First-principles data

[r2SCAN+rVV10] C18H15AgN4O4 (P-1): first-order pressure coefficient of the electronic gap = -281 meV/GPa, calculated band-gap deformation potential dE_g/d ln V = 3.37 eV, calculated direct-gap volume deformation potential a_V = 3.12 eV, K = 12.0 GPa
[r²SCAN] NaBH4 (P42/nmc): first-order pressure coefficient of the electronic gap = -26.1 meV/GPa, calculated band-gap deformation potential dE_g/d ln V = 0.58 eV, calculated direct-gap volume deformation potential a_V = 0.55 eV, K = 22.2 GPa [experiment: bulk modulus 22.2 GPa (tetragonal)]
[r2SCAN+U] Zn2CrF6 (P21/c): first-order pressure coefficient of the electronic gap = -25.8 meV/GPa, calculated band-gap deformation potential dE_g/d ln V = 1.36 eV, calculated direct-gap volume deformation potential a_V = 1.38 eV, logarithmic volume derivative of the magnetic moment = 0.03, K = 52.7 GPa
[r2SCAN+rVV10] C6H12N4OS (P-1): first-order pressure coefficient of the electronic gap = -82.0 meV/GPa, calculated band-gap deformation potential dE_g/d ln V = 1.16 eV, calculated direct-gap volume deformation potential a_V = 0.98 eV, K = 14.2 GPa
[r2SCAN+U] Pr2NiO4 (I4/mmm) (remark: 4f levels left out; 4f moments left out): first-order pressure coefficient of the electronic gap = -35.1 meV/GPa, calculated band-gap deformation potential dE_g/d ln V = 5.86 eV, calculated direct-gap volume deformation potential a_V = 4.64 eV, logarithmic volume derivative of the magnetic moment = 0.11, K = 167 GPa
[r²SCAN] RbH3P2O6 (P-1): first-order pressure coefficient of the electronic gap = 182 meV/GPa, calculated band-gap deformation potential dE_g/d ln V = -3.76 eV, calculated direct-gap volume deformation potential a_V = -2.32 eV, K = 20.7 GPa
[r2SCAN+rVV10] C14H22CoN4O10 (P-1): first-order pressure coefficient of the electronic gap = -21.6 meV/GPa, calculated band-gap deformation potential dE_g/d ln V = 0.36 eV, calculated direct-gap volume deformation potential a_V = 0.32 eV, logarithmic volume derivative of the magnetic moment = -0.02, K = 16.8 GPa
[r2SCAN+U] Ca2TaVO6 (P-1): first-order pressure coefficient of the electronic gap = -5.5 meV/GPa, calculated band-gap deformation potential dE_g/d ln V = 0.96 eV, calculated direct-gap volume deformation potential a_V = 0.92 eV, logarithmic volume derivative of the magnetic moment = 0.24, K = 176 GPa
[r2SCAN+rVV10] C14H10N2O (P-1): first-order pressure coefficient of the electronic gap = -53.5 meV/GPa, calculated band-gap deformation potential dE_g/d ln V = 0.64 eV, calculated direct-gap volume deformation potential a_V = 0.47 eV, K = 11.9 GPa
[r2SCAN+rVV10] BaAgAuSe2 (Cmme): first-order pressure coefficient of the electronic gap = -88.9 meV/GPa, calculated band-gap deformation potential dE_g/d ln V = 4.73 eV, calculated direct-gap volume deformation potential a_V = 4.14 eV, K = 53.2 GPa